| Crystal | Case | Theory | Remark | Result |
|---|---|---|---|---|
| amorphous-phase LaAlO₃ | reaction Al-O + NH3 → Al-NH2 + H-O of one molecule with one Al-O bond, single typical site, bond length 1.79 Å, target Al coordination: 4 O, leaving O coordination: 2 Al and 1 La, angles to the bond at O: 93°, 126° | transition-state theory on r²SCAN+rVV10 | not checked against measurements; a learned potential made the glass; other bonds change too; may be several orders of magnitude too high; the search is unsure in glasses with a metal; includes the molecule's move from another atom, where it may react more easily; the attacked bond doesn't fully break; no tunnelling or back reaction | base-10 logarithm of the unimolecular rate constant in s⁻¹ for reaction of the pre-reactive complex at 25 °C -5.5 |
| reaction NiCp(NO)* → Ni(NO)* + (Cp)* on Ni/Si-terminated NiSi(111) precovered with 2.6 H per nm² | periodic surface cell of 1.16 square nanometres | harmonic transition-state theory on optB88-vdW//rev-vdW-DF2 | the same calculation in rev-vdW-DF2 missed its lab check on clean surfaces' barriers; DFT didn't follow the whole path; may be too fast, as any rise to the separated fragments isn't counted | base-10 logarithm of the forward reaction rate constant in s⁻¹ at 200 °C 3.1; base-10 logarithm of the forward reaction rate constant in s⁻¹ at 300 °C 4.8; base-10 logarithm of the forward reaction rate constant in s⁻¹ at 400 °C 6.0; base-10 logarithm of the reaction probability per incident gas molecule at 300 °C, if not blocked by the layer 0.0 |